Simulation summary

According to r²SCAN, La3RuAl3Sn2 (P-62m) has a stiffness coefficient c11 of 96.1 GPa, a stiffness coefficient c12 of 41.2 GPa, a stiffness coefficient c13 of 52.3 GPa, a stiffness coefficient c33 of 145 GPa and a stiffness coefficient c44 of 65.9 GPa. According to r²SCAN, Y3WO6(BO3) (P63) has a hole eff. mass (ab plane) of 7.1 m_e and an effective hole mass along the crystallographic c axis of 1.7 m_e. At the r2SCAN+U level, rhombohedral PuRaCl6 (No. 148) shows a principal component of the electric field gradient at the radium site of 1.68 ×10²¹ V/m², a ηQ(Ra) of 0.00, a principal component of the electric field gradient at the chlorine site of 5.83 ×10²¹ V/m², a ηQ(Cl) of 0.22, an absolute value of the nuclear quadrupole coupling constant of chlorine of 11.5 MHz and a highest ν_NQR(Cl) of 5.81 MHz. At the r²SCAN level, trigonal Ta2Li2O3F6 (No. 152) shows a stiffness coefficient c11 of 87.5 GPa, a stiffness coefficient c12 of 36.1 GPa, a stiffness coefficient c13 of 28.1 GPa, a stiffness coefficient c33 of 73.0 GPa, a stiffness coefficient c44 of 10.4 GPa and a stiffness coefficient c14 of -3.5 GPa. At the r2SCAN+rVV10 level, rhombohedral YNaK2I6 (No. 146) shows a calculated smallest valence-to-conduction band separation at the same k-point of 3.82 eV and a calculated Eg^SOC of 3.54 eV. According to r²SCAN, Ba4Pt3Au (Pmm2) has a lightness (L*) of 72, a redness (a*) of -1, a b* (CIELAB color) of -1 and a metric chroma C*ab of 2. According to r²SCAN, tetragonal Zn3Co (No. 139) has a volume of 12.7 Å^3/atom. At the r²SCAN level, orthorhombic WKSbO6 (No. 46) shows a calculated SOC-corrected minimum direct gap of 3.52 eV.